First-principles data

delta-AuSn(10-10) surface (18.8 Å thick) was studied in DFT-LDA, where its work function equals 4.4 eV. Within r2SCAN+D3(BJ), the (001) surface of tetragonal LaC2 (I4/mmm) (9.8 Å film) is found to have a work function of 4.0 eV. ReRu(10-10) surface (R-3m, No. 166) (4.7 Å thick) was studied in GGA-PBEsol, where its work function equals 4.9 eV. Within DFT-LDA, a two-dimensional crystal of hafnium(IV) telluride (HfTe2) (P-3m1, No. 164) (layer number N = 1) is found to have a work function of 5.0 eV. Within GGA-PBE, a (100) thin film of LaCoSi (≈8-Å-thick layer with the outermost Si substituted by Ga, indices in the ordered crystal's lattice basis) is found to have a work function of 3.2 eV. Within GGA-PBE, a neutral Ga-on-Te antisite in a sheet of GaTe (36-atom cell) (remark: doubtful) is found to have a work function of 4.7 eV. η-AuSn4(001) surface (Ccce, No. 68) (13.1 Å thick) was studied in PW91, where its work function equals 4.2 eV. Within LDA+SOC, a two-dimensional crystal of BiSbTe2Se (R3m, No. 160) (3 monolayers) (remark: doubtful) is found to have a work function of 5.7 eV. RuNiSi2(001) surface (P21, No. 4) (13.7 Å thick) was studied in GGA-PBEsol, where its work function equals 4.5 eV. Within GGA-PBE, the (0001) surface of WMo3 (R-3m) (4.6 Å film) is found to have a work function of 3.9 eV. Within r2SCAN meta-GGA, B20 PtAl(001) surface (P213, No. 198) (9.8 Å thick) is found to have a work function of 4.5 eV. Within GGA-PBEsol, the (001) surface of MoSi2-type Au2Al (I4/mmm) (4.4 Å film) is found to have a work function of 4.8 eV. Within DFT-LDA, the (100) surface of Ru2IrCo (I4/mmm) (5.6 Å film) is found to have a work function of 5.1 eV. A (001) thin film of indium metal (In) (thickness ≈ 7 Å, Sb substituted for the outermost In) was studied in GGA-PBEsol, where its work function equals 4.6 eV. B2 ruthenium monosilicide(110) surface (8.3 Å thick) was studied in DFT-LDA, where its work function equals 5.3 eV. ordered NiGe0.5Si0.5(100) surface (Pmn21, No. 31) (6.8 Å thick) was studied in GGA-PBE, where its work function equals 4.6 eV. α-elemental thallium(11-20) surface (6.9 Å thick) was studied in WC, where its work function equals 3.7 eV. When Tl (P63/mmc) is measured, the work function is 3.7 eV (average of many determinations). Within PW91, the (001) surface of C11b NbSi2 (I4/mmm) (12.2 Å film) is found to have a work function of 4.3 eV. Experimentally, NbSi2 (P6222) has a work function of 4.19 eV (298 K). The (110) surface of MgTiAgTl (F-43m) (9.6 Å film) was studied in GGA-PBE, where its work function equals 4.1 eV. TiGeSi(010) surface (C2/c, No. 15) (8.4 Å thick) was studied in DFT-LDA, where its work function equals 4.7 eV. Within GGA-PBE, hexagonal close-packed nickel(11-20) surface (3.7 Å thick) is found to have a work function of 4.4 eV. As measured, Ni (phase not stated) has a work function of 5.15 eV (thermionic). Pt2AuAg(010) surface (C2/m, No. 12) (8.4 Å thick) was studied in DFT-LDA, where its work function equals 5.2 eV. A (001) thin film of hafnium(IV) carbide (HfC) (thickness ≈ 12 Å, Ti substituted for the outermost Hf) was studied in GGA-PBE, where its work function equals 4.8 eV. Within GGA-PBEsol, a sheet of HfSeTe (under +2% of biaxial strain in its plane) is found to have a work function of 4.8 eV. Within optB88-vdW, the (11-20) surface of ScHfSi (P63/mmc) (4.7 Å film) is found to have a work function of 2.9 eV. The (100) surface of PtCuAl4 (I422) (6.1 Å film) was studied in GGA-PBEsol, where its work function equals 4.4 eV. InPb(11-20) surface (R-3m, No. 166) (14.0 Å thick) was studied in GGA-PBE, where its work function equals 3.7 eV. Within GGA-PBEsol, ordered Zr0.5Ti0.5Si2(010) surface (Amm2, No. 38) (5.4 Å thick) is found to have a work function of 4.4 eV. Within PW91, a (110) film of TaC (about 8 Å thick, with W for the outermost Ta) is found to have a work function of 4.8 eV. ordered Sc0.5In0.5N(110) surface (P4/mmm, No. 123) (6.8 Å thick) was studied in GGA-PBE, where its work function equals 3.9 eV. Within GGA-PBEsol, the (10-10) surface of FeBC (P63mc) (4.7 Å film) (remark: doubtful: the cells may differ in a second way, such as a distortion that only some of them made, so their differences needn't come from the stated change) is found to have a work function of 4.7 eV. Within GGA-PBE, the (11-20) surface of RuIr (P-6m2) (8.2 Å film) is found to have a work function of 4.7 eV.